crystal  symmetry  case  method  remark  surface energy per unit area [J m⁻²]
intermetallic CsRbZnPb  Pnma  (100)-oriented surface  r²SCAN  -  0.17
Ag2MgGeS4  I-4  (110) surface  r²SCAN  -  0.62
Al4SiTe4  I-4  (310)-oriented surface  r²SCAN  perhaps lowered by a distortion  0.56
Cs2Rb2Te3S3  P1  (1-21)-oriented surface  r²SCAN+rVV10  -  0.30
iron cobalt phosphide (Fe2CoP6)  P-1  (10-3)-oriented surface, non-spin-polarized  r²SCAN  may be polar  1.86
barium lanthanum copper oxide (BaLaCu2O6)  Fm-3m  (100)-oriented surface  r²SCAN  -  1.17
BS  R3m  (0001) surface  r²SCAN+rVV10  -  0.15
(SF3)(BF4)  I-4  (130) surface  r²SCAN+rVV10  perhaps lowered by a distortion  0.06
intermetallic MnCo7  Fm-3m  (111)-oriented surface  r²SCAN  -  2.42
IrBO3  P6_322  (0001)-oriented surface  r²SCAN  -  1.34
Ag2NbSbO6  R3  (10-17)-oriented surface  r²SCAN  -  0.58
Lu3SiSe2  P-3m1  (01-12)-oriented surface  r²SCAN  -  0.74
lithium boride (Li2B)  Cmcm  (001)-oriented surface  r²SCAN+rVV10  -  0.51
Rb3ReO5  P-1  (10-1) surface  r²SCAN  -  0.25
BiAsO3  P-1  (010)-oriented surface  r²SCAN+D4  -  0.29
hafnium iridium boride (Hf5Ir3B)  P6_3/mcm  (20-21)-oriented surface  PBEsol  -  2.19
cobalt chromium oxide (Co4Cr2O9)  P-3c1  (10-12)-oriented surface  r²SCAN  -  1.93
Ag2PS3  P2_1/c  (013)-oriented surface  r²SCAN  -  0.32
NaY2RuIrH12  R3m  (0001)-oriented surface  r²SCAN  may be polar  1.33
iridium zinc boride (Ir6Zn2B)  Fm-3m  (110)-oriented surface  r²SCAN  -  2.08
La4GeSe3  Pm-3m  (100) surface  r²SCAN+rVV10  -  0.76
LiCaPO4  P31c  (11-21)-oriented surface  PBEsol  perhaps lowered by a distortion  0.88
Zn3TiGe2N6  Pna2_1  (010)-oriented surface  r²SCAN  -  1.81
magnesium iron palladium oxide (MgFe2PdO6)  R3  (11-20)-oriented surface  r²SCAN+U  may be polar  1.62